Computed values

Task: estimate the DFT-PBE result for Sn2GeSi9 (P31m) (remark: doubtful: the gap is so narrow that the bands may be inverted).
Answer: hole mass (harmonic mean over directions) 0.180 m_e

Task: estimate the DFT-r2SCAN result for an isolated sheet of Ge4H.
Answer: ionization potential 4.52 eV

Task: estimate the revPBE result for a (100)-oriented slab of FeMgF4 (about 10 Å thick ({110} on the underlying tetragonal axes), with H for the outermost F).
Answer: work function 4.55 eV

Task: estimate the DFT-PBEsol result for a (11-20) slab of HgKSb (P63/mmc) (9.6 Å film).
Answer: surface energy 0.37 J/m2